Relaxed structures from a DFT study of Ru on Si's site at the 90° Shockley partial in Si (Fd-3m)

They can include metastable forms and reference structures, such as a clean host or a free molecule. Learned potentials proposed many of the starting structures, and made any amorphous part.

The defect in the dipole's cell (RuSi575), relaxed in r2SCAN:
576
Lattice="18.8602 -18.9094 0.0129 21.0645 18.9094 -0.0214 0 0 15.3992" pbc="T T T"
Si 19.639 -16.15 0.014
Si 21.828 -15.348 0.017
Si 15.066 -13.002 0.01
Si 21.738 -12.991 0.013
Si 17.288 -12.206 0.013
Si 23.923 -12.161 0.013
Si 10.547 -9.872 0.012
Si 17.26 -9.84 0.012
Si 23.899 -9.819 0.011
Si 19.485 -9.054 0.012
Si 19.518 -6.694 0.014
Si 26.13 -6.698 0.006
Si 8.259 -5.885 0.008
Si 15.069 -5.898 0.006
Si 21.746 -5.904 0.012
Si 28.343 -5.932 0.029
Si 28.393 -3.589 0.035
Si 15.169 -3.531 0.006
Si 21.849 -3.545 0.016
Si 3.679 -2.758 0.018
Si 17.443 -2.756 0.008
Si 24.083 -2.755 0.011
Si 17.742 -0.406 0.018
Si 1.082 0.396 0.024
Si 19.981 0.397 0.001
Si 20.26 2.747 0.01
Si 34.002 2.695 0
Si 7.34 2.79 0.001
Si 13.745 2.895 0.019
Si 29.32 3.412 0.029
Si 22.51 3.543 0.009
Si 36.213 3.543 -0.005
Si 15.954 3.607 0.01
Si 29.359 5.814 0.013
Si 16.014 5.943 0.011
Si 22.616 5.901 0.006
Si 31.603 6.633 -0.007
Si 18.226 6.71 0.005
Si 24.861 6.677 0.007
Si 24.891 9.044 0.003
Si 11.642 9.064 -0.008
Si 18.247 9.056 0.006
Si 13.844 9.836 0.022
Si 20.455 9.848 -0.001
Si 27.127 9.826 0.011
Si 13.819 12.172 0.049
Si 20.421 12.204 -0.005
Si 27.102 12.202 -0.001
Si 16.018 12.938 -0.011
Si 22.63 12.994 -0.006
Si 22.535 15.352 -0.01
Si 18.101 16.131 -0.016
Si 3.348 -0.399 0.078
Si 7.63 0.428 0.071
Si 30.608 -2.861 0.164
Si 13.352 0.612 0.266
Si 31.151 -0.622 0.685
Si 11.137 0.616 1.256
Si 33.355 -0.613 1.668
Si 11.72 -3.425 1.806
Si 10.579 2.867 1.761
Si 16.319 -16.148 1.932
Si 18.521 -15.346 1.938
Si 18.421 -12.99 1.935
Si 25.024 -12.96 1.924
Si 13.894 -12.258 1.933
Si 20.628 -12.199 1.936
Si 13.891 -9.865 1.927
Si 20.597 -9.842 1.934
Si 27.186 -9.82 1.91
Si 16.131 -9.064 1.938
Si 29.405 -9.098 1.93
Si 9.43 -9.045 1.938
Si 22.805 -9.043 1.937
Si 29.402 -6.779 1.938
Si 16.166 -6.687 1.942
Si 22.834 -6.693 1.936
Si 9.435 -6.639 1.928
Si 18.413 -5.908 1.94
Si 25.05 -5.91 1.93
Si 11.687 -5.825 1.868
Si 25.141 -3.559 1.935
Si 4.833 -3.536 1.947
Si 18.518 -3.544 1.945
Si 33.752 -2.904 1.93
Si 20.769 -2.752 1.937
Si 14.058 -2.701 1.91
Si 21.044 -0.4 1.924
Si 27.599 -0.427 1.898
Si 23.313 0.392 1.881
Si 37.704 0.401 1.901
Si 23.616 2.741 1.926
Si 4.075 2.76 1.932
Si 16.967 2.757 1.94
Si 32.726 3.379 1.92
Si 19.194 3.546 1.938
Si 25.906 3.496 1.925
Si 6.226 3.607 1.905
Si 12.712 3.73 1.923
Si 32.718 5.795 1.915
Si 19.297 5.901 1.932
Si 25.984 5.87 1.925
Si 12.734 6.038 1.933
Si 14.948 6.743 1.935
Si 21.521 6.696 1.931
Si 8.341 6.767 1.864
Si 28.266 9.025 1.933
Si 14.95 9.072 1.943
Si 21.554 9.056 1.928
Si 17.151 9.846 1.93
Si 23.779 9.844 1.926
Si 17.116 12.188 1.927
Si 23.754 12.21 1.922
Si 19.307 12.988 1.921
Si 25.978 13.007 1.924
Si 19.209 15.338 1.911
Si 21.395 16.142 1.912
Si 21.078 18.501 1.918
Si 31.595 -6.015 2.023
Si 27.357 -2.786 1.958
Si 7.057 -2.707 1.955
Si 14.533 -0.373 2.013
Si 4.478 0.413 1.998
Si 16.752 0.402 1.966
Si 30.376 2.64 2.018
Si 28.249 6.624 1.952
Si 31.579 -3.693 2.095
Si 6.792 -0.34 2.106
Si 29.8 0.336 2.315
Si 11.236 -0.342 3.464
Si 34.271 0.34 3.669
Si 9.468 3.683 3.696
Si 26.089 -9.07 3.842
Si 12.776 -9.032 3.844
Si 12.793 -6.632 3.824
Si 10.66 -2.649 3.754
Si 24.299 -0.405 3.837
Si 36.576 -0.418 3.779
Si 1.099 0.404 3.84
Si 26.518 0.37 3.797
Si 33.988 2.704 3.817
Si 13.685 2.783 3.83
Si 36.211 3.532 3.828
Si 9.449 6.007 3.766
Si 31.607 6.633 3.848
Si 24.874 6.684 3.848
Si 24.909 9.06 3.847
Si 20.411 12.194 3.847
Si 27.146 12.251 3.844
Si 22.618 12.985 3.845
Si 22.516 15.341 3.838
Si 18.11 16.144 3.837
Si 19.645 -16.147 3.864
Si 21.831 -15.343 3.868
Si 15.065 -13.011 3.853
Si 21.733 -12.992 3.861
Si 17.288 -12.214 3.858
Si 23.925 -12.195 3.858
Si 10.547 -9.872 3.859
Si 23.89 -9.852 3.857
Si 17.263 -9.849 3.858
Si 19.488 -9.06 3.859
Si 19.522 -6.7 3.859
Si 26.093 -6.743 3.854
Si 28.308 -6.041 3.857
Si 15.055 -5.87 3.865
Si 21.746 -5.905 3.86
Si 8.322 -5.805 3.861
Si 28.329 -3.733 3.864
Si 34.82 -3.616 3.881
Si 15.128 -3.493 3.872
Si 21.851 -3.55 3.858
Si 8.311 -3.389 3.853
Si 3.653 -2.767 3.862
Si 24.078 -2.76 3.856
Si 17.422 -2.742 3.871
Si 3.332 -0.407 3.867
Si 17.727 -0.393 3.929
Si 13.433 0.425 3.904
Si 20.001 0.396 3.884
Si 20.272 2.748 3.861
Si 26.984 2.699 3.88
Si 7.294 2.892 3.857
Si 22.522 3.54 3.853
Si 15.901 3.557 3.86
Si 29.354 5.822 3.909
Si 15.991 5.91 3.861
Si 22.627 5.904 3.851
Si 18.207 6.688 3.856
Si 11.642 6.772 3.854
Si 18.235 9.038 3.852
Si 11.638 9.091 3.862
Si 13.856 9.815 3.88
Si 20.443 9.838 3.852
Si 27.149 9.858 3.85
Si 13.843 12.136 3.911
Si 16.021 12.952 3.864
Si 30.465 -2.876 4.025
Si 29.32 3.424 3.966
Si 7.704 0.602 4.123
Si 29.909 -0.624 4.516
Si 9.907 0.607 5.124
Si 27.705 -0.615 5.54
Si 10.445 2.851 5.629
Si 11.711 -3.434 5.739
Si 33.433 -0.432 5.698
Si 37.701 0.396 5.7
Si 8.356 6.748 5.716
Si 21.105 18.509 5.74
Si 16.301 -16.154 5.779
Si 18.508 -15.356 5.788
Si 18.413 -12.997 5.787
Si 25.022 -12.945 5.797
Si 13.942 -12.205 5.779
Si 20.622 -12.208 5.788
Si 20.588 -9.852 5.787
Si 13.916 -9.829 5.768
Si 27.194 -9.829 5.763
Si 22.796 -9.06 5.782
Si 29.399 -9.066 5.796
Si 9.429 -9.047 5.785
Si 16.152 -9.047 5.781
Si 16.182 -6.68 5.779
Si 22.818 -6.713 5.786
Si 29.397 -6.744 5.805
Si 9.434 -6.646 5.783
Si 31.602 -6.002 5.844
Si 18.427 -5.904 5.784
Si 25.029 -5.943 5.78
Si 11.681 -5.832 5.762
Si 4.818 -3.552 5.778
Si 25.092 -3.608 5.785
Si 18.535 -3.545 5.784
Si 27.302 -2.898 5.771
Si 20.786 -2.751 5.785
Si 33.703 -2.795 5.781
Si 7.027 -2.71 5.769
Si 14.019 -2.695 5.821
Si 21.076 -0.402 5.803
Si 4.317 0.407 5.819
Si 23.32 0.401 5.79
Si 4.077 2.772 5.781
Si 16.954 2.752 5.788
Si 23.603 2.751 5.787
Si 19.189 3.539 5.782
Si 25.877 3.523 5.787
Si 32.862 3.512 5.774
Si 6.235 3.629 5.8
Si 12.658 3.584 5.757
Si 12.702 5.929 5.765
Si 19.294 5.898 5.78
Si 25.972 5.891 5.782
Si 32.786 5.884 5.768
Si 14.914 6.698 5.789
Si 21.522 6.688 5.777
Si 28.226 6.667 5.802
Si 14.935 9.038 5.804
Si 21.554 9.049 5.774
Si 28.257 9.052 5.783
Si 17.143 9.816 5.78
Si 23.779 9.835 5.772
Si 17.12 12.157 5.775
Si 23.749 12.2 5.767
Si 19.305 12.987 5.772
Si 25.971 12.993 5.767
Si 19.214 15.344 5.766
Si 21.403 16.146 5.766
Si 31.578 -3.68 5.898
Si 6.526 -0.375 5.882
Si 16.592 0.408 5.851
Si 30.639 2.685 5.869
Si 14.268 -0.334 5.95
Si 31.251 0.381 6.126
Si 9.814 -0.373 7.31
Si 10.408 -2.681 7.596
Si 26.819 0.322 7.575
Si 34.523 0.377 7.59
Si 9.464 3.676 7.589
Si 9.441 5.999 7.644
Si 19.64 -16.149 7.715
Si 21.828 -15.348 7.718
Si 15.073 -12.994 7.71
Si 21.738 -12.99 7.713
Si 17.294 -12.2 7.714
Si 23.923 -12.161 7.713
Si 10.55 -9.862 7.712
Si 17.264 -9.835 7.712
Si 23.899 -9.819 7.71
Si 12.786 -9.051 7.695
Si 19.489 -9.051 7.712
Si 26.106 -9.037 7.688
Si 12.816 -6.666 7.674
Si 19.522 -6.69 7.714
Si 26.129 -6.697 7.705
Si 8.259 -5.884 7.708
Si 15.072 -5.895 7.706
Si 21.75 -5.901 7.713
Si 28.342 -5.932 7.725
Si 28.388 -3.588 7.731
Si 34.804 -3.631 7.684
Si 8.185 -3.51 7.697
Si 15.171 -3.529 7.706
Si 21.856 -3.541 7.714
Si 3.68 -2.758 7.718
Si 17.446 -2.755 7.709
Si 24.093 -2.753 7.71
Si 17.746 -0.405 7.719
Si 24.48 -0.414 7.66
Si 36.729 -0.411 7.658
Si 1.083 0.397 7.727
Si 19.987 0.397 7.705
Si 20.261 2.747 7.71
Si 27.033 2.689 7.672
Si 34.02 2.711 7.701
Si 7.339 2.791 7.701
Si 13.744 2.895 7.719
Si 29.335 3.443 7.726
Si 22.511 3.542 7.711
Si 15.953 3.607 7.711
Si 36.229 3.551 7.697
Si 29.363 5.837 7.711
Si 16.014 5.942 7.713
Si 22.617 5.901 7.706
Si 31.611 6.647 7.692
Si 11.645 6.742 7.685
Si 18.225 6.71 7.706
Si 24.861 6.678 7.707
Si 24.892 9.046 7.702
Si 11.642 9.064 7.694
Si 18.248 9.056 7.707
Si 13.845 9.833 7.73
Si 20.455 9.849 7.7
Si 27.127 9.83 7.71
Si 20.422 12.204 7.696
Si 27.102 12.205 7.698
Si 16.018 12.943 7.69
Si 22.63 12.995 7.694
Si 22.537 15.353 7.691
Si 18.102 16.135 7.689
Si 3.349 -0.398 7.779
Si 7.629 0.428 7.77
Si 13.822 12.169 7.764
Si 30.601 -2.849 7.86
Si 13.35 0.612 7.965
Si 31.151 -0.599 8.3
Si 11.136 0.616 8.956
Si 33.344 -0.608 9.345
Si 11.72 -3.425 9.506
Si 10.578 2.868 9.461
Si 16.322 -16.147 9.637
Si 18.523 -15.345 9.641
Si 18.422 -12.989 9.637
Si 25.024 -12.958 9.624
Si 13.899 -12.252 9.633
Si 20.629 -12.198 9.637
Si 13.894 -9.861 9.627
Si 20.597 -9.842 9.634
Si 27.187 -9.817 9.61
Si 16.134 -9.061 9.638
Si 29.404 -9.092 9.629
Si 9.431 -9.043 9.64
Si 22.805 -9.042 9.637
Si 29.399 -6.771 9.64
Si 16.169 -6.685 9.642
Si 22.836 -6.693 9.637
Si 9.435 -6.638 9.629
Si 18.416 -5.906 9.64
Si 25.05 -5.91 9.631
Si 11.687 -5.824 9.569
Si 25.14 -3.56 9.637
Si 4.834 -3.535 9.647
Si 18.523 -3.542 9.645
Si 33.737 -2.896 9.628
Si 20.776 -2.751 9.638
Si 14.058 -2.701 9.61
Si 27.664 -0.459 9.635
Si 21.061 -0.4 9.624
Si 23.34 0.386 9.581
Si 37.71 0.403 9.61
Si 23.624 2.738 9.623
Si 4.075 2.761 9.633
Si 16.967 2.756 9.64
Si 32.739 3.394 9.615
Si 19.194 3.546 9.637
Si 25.915 3.491 9.617
Si 6.226 3.608 9.605
Si 12.712 3.731 9.623
Si 32.724 5.807 9.613
Si 19.297 5.901 9.632
Si 25.988 5.868 9.62
Si 12.734 6.038 9.633
Si 14.948 6.742 9.637
Si 21.521 6.697 9.63
Si 8.342 6.77 9.564
Si 28.265 9.031 9.633
Si 14.951 9.071 9.648
Si 21.555 9.057 9.627
Si 17.152 9.848 9.63
Si 23.78 9.845 9.625
Si 17.116 12.19 9.627
Si 23.755 12.21 9.622
Si 19.308 12.988 9.621
Si 25.979 13.008 9.625
Si 19.211 15.339 9.612
Si 21.396 16.143 9.613
Si 21.081 18.502 9.622
Si 31.585 -5.99 9.728
Si 27.356 -2.801 9.659
Si 7.057 -2.706 9.655
Si 14.532 -0.373 9.712
Si 4.479 0.414 9.699
Si 16.75 0.402 9.665
Si 30.397 2.663 9.703
Si 28.248 6.632 9.651
Si 31.555 -3.659 9.816
Si 6.792 -0.34 9.806
Si 29.878 0.354 9.976
Si 11.235 -0.342 11.163
Si 34.248 0.329 11.365
Si 9.468 3.684 11.396
Si 26.091 -9.063 11.542
Si 12.775 -9.033 11.545
Si 12.793 -6.633 11.524
Si 10.66 -2.649 11.454
Si 24.325 -0.407 11.542
Si 36.562 -0.419 11.477
Si 1.102 0.404 11.543
Si 26.564 0.363 11.515
Si 33.977 2.695 11.517
Si 13.685 2.783 11.529
Si 22.524 3.539 11.548
Si 36.203 3.527 11.531
Si 22.628 5.903 11.549
Si 9.45 6.009 11.466
Si 31.605 6.63 11.548
Si 24.875 6.682 11.544
Si 24.91 9.058 11.544
Si 20.412 12.194 11.547
Si 27.146 12.251 11.545
Si 22.619 12.984 11.545
Si 22.518 15.341 11.539
Si 18.107 16.145 11.534
Si 19.646 -16.146 11.566
Si 21.832 -15.342 11.569
Si 15.06 -13.016 11.554
Si 21.735 -12.991 11.562
Si 17.285 -12.216 11.56
Si 23.927 -12.192 11.558
Si 10.548 -9.874 11.56
Si 17.261 -9.851 11.558
Si 23.892 -9.848 11.558
Si 19.487 -9.061 11.559
Si 19.522 -6.701 11.559
Si 26.098 -6.734 11.556
Si 28.313 -6.025 11.56
Si 15.055 -5.871 11.564
Si 21.748 -5.905 11.56
Si 8.322 -5.805 11.562
Si 28.347 -3.713 11.566
Si 34.817 -3.613 11.573
Si 15.129 -3.493 11.571
Si 21.855 -3.549 11.559
Si 8.311 -3.389 11.553
Si 3.654 -2.767 11.562
Si 24.084 -2.759 11.562
Si 17.423 -2.743 11.57
Si 3.334 -0.406 11.568
Si 17.726 -0.393 11.625
Si 13.432 0.426 11.603
Si 19.999 0.396 11.577
Si 20.273 2.748 11.558
Si 26.989 2.703 11.575
Si 7.295 2.893 11.556
Si 29.313 3.426 11.649
Si 15.902 3.556 11.56
Si 29.354 5.823 11.603
Si 15.991 5.908 11.561
Si 18.207 6.689 11.555
Si 11.642 6.775 11.554
Si 18.236 9.039 11.551
Si 11.637 9.095 11.561
Si 13.852 9.824 11.579
Si 20.444 9.838 11.552
Si 27.15 9.858 11.552
Si 13.835 12.149 11.61
Si 16.017 12.955 11.56
Si 30.429 -2.73 11.73
Si 7.704 0.603 11.822
Ru 29.856 -0.499 12.189
Si 9.908 0.608 12.824
Si 27.731 -0.594 13.289
Si 10.445 2.852 13.329
Si 11.71 -3.435 13.439
Si 33.403 -0.461 13.388
Si 37.693 0.393 13.397
Si 8.356 6.749 13.416
Si 21.1 18.509 13.439
Si 16.296 -16.158 13.48
Si 18.504 -15.358 13.488
Si 18.411 -12.999 13.487
Si 25.023 -12.944 13.497
Si 13.925 -12.226 13.479
Si 20.621 -12.208 13.488
Si 20.587 -9.852 13.487
Si 13.906 -9.845 13.468
Si 27.194 -9.827 13.462
Si 9.428 -9.051 13.486
Si 16.144 -9.056 13.481
Si 22.796 -9.059 13.482
Si 29.398 -9.063 13.496
Si 16.178 -6.687 13.478
Si 22.819 -6.712 13.486
Si 29.395 -6.74 13.504
Si 9.433 -6.648 13.484
Si 31.589 -5.975 13.534
Si 18.423 -5.909 13.483
Si 25.031 -5.939 13.482
Si 11.681 -5.833 13.462
Si 4.818 -3.553 13.478
Si 25.099 -3.602 13.495
Si 18.532 -3.549 13.482
Si 27.312 -2.886 13.477
Si 20.783 -2.753 13.484
Si 33.701 -2.811 13.478
Si 7.027 -2.71 13.469
Si 14.019 -2.696 13.519
Si 21.067 -0.403 13.495
Si 4.319 0.407 13.519
Si 16.591 0.407 13.549
Si 23.307 0.401 13.478
Si 30.574 2.616 13.547
Si 4.079 2.772 13.481
Si 16.955 2.75 13.487
Si 23.6 2.751 13.483
Si 19.19 3.539 13.479
Si 25.873 3.525 13.482
Si 32.819 3.461 13.47
Si 6.236 3.63 13.5
Si 12.659 3.584 13.456
Si 32.764 5.849 13.468
Si 12.702 5.93 13.464
Si 19.295 5.898 13.479
Si 25.971 5.891 13.479
Si 14.914 6.699 13.486
Si 21.523 6.687 13.475
Si 28.228 6.659 13.503
Si 14.933 9.04 13.499
Si 21.554 9.048 13.473
Si 28.257 9.046 13.484
Si 17.142 9.817 13.477
Si 23.78 9.833 13.471
Si 17.119 12.158 13.471
Si 23.75 12.198 13.467
Si 19.304 12.986 13.469
Si 25.971 12.992 13.468
Si 19.214 15.343 13.462
Si 21.402 16.146 13.464
Si 31.553 -3.642 13.569
Si 6.527 -0.375 13.582
Si 14.268 -0.334 13.649
Si 31.184 0.283 13.862
Si 9.815 -0.373 15.01
Si 10.408 -2.682 15.296
Si 36.712 -0.416 15.349
Si 26.749 0.339 15.265
Si 34.496 0.361 15.285
Si 9.465 3.676 15.288
Si 9.441 5.999 15.342
Si 12.782 -9.057 15.394
Si 26.107 -9.037 15.388
Si 12.814 -6.67 15.373
Si 34.805 -3.639 15.381
Si 8.185 -3.511 15.397
Si 24.436 -0.412 15.356
Si 27.007 2.696 15.379
Si 11.646 6.741 15.384
